Q: What does DFT-PBE give for Al replacing Si in SiC in I-4m2 (under +0.5% of biaxial strain in the (001) plane, 1 in 16)?
A: The ΔE_sub is 1.6 eV.

Task: estimate the SevenNet-l3i5 (machine-learned potential) result for C replacing N (next to 3 Al and 3 Sc) in YScAlN3 in P3m1 (1 in 12).
Answer: ΔE_sub 3.1 eV

Task: estimate the DFT-PBE result for In replacing Al in chalcopyrite GaAlP2 (1 in 8) (remark: doubtful: it includes the strain energy of another functional's geometry).
Answer: ΔE_sub 1.0 eV

Task: estimate the DFT-r2SCAN result for In substituting for Ge in WGeSi in I4mm (1 in 9) (remark: doubtful: it includes the strain energy of another functional's geometry).
Answer: ΔE_sub 1.3 eV

Q: What does DFT-r2SCAN give for Te replacing P in AlP in Imm2 (under +0.8% of biaxial strain in the (110) plane, 1 in 16) (remark: doubtful: it includes the strain energy of another functional's geometry)?
A: The ΔE_sub is 1.6 eV.

Task: estimate the SevenNet-l3i5 (machine-learned potential) result for P substituting for N in Zr2AlN in P63/mmc (1 in 8).
Answer: ΔE_sub 1.5 eV

Task: estimate the DFT-PBE result for Mn substituting for Ti in rock-salt TiN in Fm-3m (1 in 16) (remark: doubtful: it includes the strain energy of another functional's geometry).
Answer: ΔE_sub 3.2 eV

Q: What does rev-vdW-DF2 give for Te replacing S in WSeS in P-6m2 (1 in 8) (remark: doubtful: it includes the strain energy of another functional's geometry)?
A: The ΔE_sub is 1.6 eV.

Q: What does PET-OMat-S (machine-learned potential) give for a substitutional Fe dopant in Ag (1 in 27)?
A: The ΔE_sub is 1.3 eV.

Task: estimate the MACE-MPA-0 (machine-learned potential) result for Pt replacing Co (12-fold site) in Mn2Co21B6 in Fm-3m (1 in 21).
Answer: ΔE_sub 0.3 eV

Task: estimate the DFT-PBEsol result for H substituting for O (site 1 of 4) in Ba3ZrSn2O9 in P4/mmm (1 in 18).
Answer: ΔE_sub 4.1 eV

Task: estimate the DFT-PBE result for In replacing Ti in Mn2TiSnO6 in R3 (1 in 4).
Answer: ΔE_sub 4.5 eV

Task: estimate the DFT-PBEsol result for Cl substituting for O (site 2 of 4) in K3Ta2NbO9 in P4/mmm (1 in 36).
Answer: ΔE_sub 3.0 eV

Q: What does DFT (LDA) give for Br replacing Se (site 4 of 6) in Hf4SSe6Te in Pm (1 in 12) (remark: doubtful: it includes the strain energy of another functional's geometry)?
A: The ΔE_sub is -0.7 eV.

Task: estimate the MACE-MPA-0 (machine-learned potential) result for Bi replacing Si in SiO2 in P6322 (1 in 12).
Answer: ΔE_sub 6.8 eV

Task: estimate the PET-OMat-S (machine-learned potential) result for Si replacing As in Na3AsSe3 in P213 (1 in 4).
Answer: ΔE_sub 0.1 eV